| compound | space group | case | theory | result |
|---|---|---|---|---|
| InAl3N4 | Cm | - | hybrid DFT (HSE06) | atomic volume 11.6 A^3/atom |
| monoclinic BiScO4 | P2/c | - | a photodiode's simulation (drift-diffusion, with HSE06's gap and AMSET on r2SCAN's bands) | photodiode f_3dB 5.45 GHz; product of 3 dB bandwidth and QE 5.45 GHz; photocurrent density at saturation 430.0 A/cm²; photodiode quantum efficiency (QE) at 248 nm 100 % |
| hexagonal ScRh3Ge2 | P63/mmc | - | DFT (r2SCAN) | formation energy per atom -0.84 eV per atom |
| orthorhombic ScTe5 | Cmcm | - | r2SCAN+D4 | atomic volume 33.9 A^3/atom |
| orthorhombic YCoGa2 | Cmmm | - | DFT (r2SCAN) | planar-surface α_s 42 %; daylight transmittance at a film thickness of 10 nm 33 %; plasmonic figure of merit −ε′/ε″ at 633 nm 0.37; reflectance at 633 nm 60 % |
| orthorhombic Sc3SbTe2 | Immm | - | r2SCAN+rVV10, with independent particles | 193 nm k value of the film 1.85; n (film, λ = 193 nm) 1.95 |
| rhombohedral Li5CuAl2 | R3m | spin-orbit: if heavy | linear response in r2SCAN | λ_ep 0.53 |
| tetragonal lithium metaborate | I-42d | - | r2SCANh, of the electrons alone, at long wavelengths | n_max − n_min 0.018; refractive index 1.664 |
| 1T-titanium ditelluride | P-3m1 | - | r2SCAN+D4 | shear modulus 19 GPa; E 46 GPa |
| rhombohedral Sc2ZrCo9(0001) surface | R-3m | - | DFT (r2SCAN) | electron work function 3.05 eV |
| Ti2ZnGe3 | Amm2 | - | DFT (r2SCAN) | formation energy per atom -0.40 eV per atom |
| cubic Co21B6Sb2 | Fm-3m | - | DFT (r2SCAN) | maximum local magnetic moment 2.11 Bohr magnetons; saturation magnetization 1.00 T; spin polarization ratio at the Fermi energy (absolute value) 40 %; energy by which FM order is favored over the best competing order 24 meV per magnetic atom |
| rhombohedral Ni2MnTi3(AsO4)6 | R3 | - | r2SCAN+U | calculated density 3.99 g/cm^3; energy above the lowest-energy combination of other phases 47 meV atom⁻¹ |
| hexagonal La3BeCrS7(11-20) surface | P63 | - | DFT (r2SCAN) | γ_surf 0.80 J/m2 |
| monoclinic Sr2BiScO6 | P21/c | - | strained cells' levels (r2SCAN, without spin-orbit coupling) | conduction-band deformation potential 4.6 eV |
| Na2CuP2O7 | C2/c | - | r2SCAN+U | formation energy per atom -2.26 eV per atom |